AsIn10N2P3Sb4 (space group #6) / GGA-PBEsol (remark: doubtful: the cell and its end members may not have kept one structure) / mixing energy relative to In5NP2Sb2 and In5NAs2Sb2 in the R3m structure 0.267 meV/atom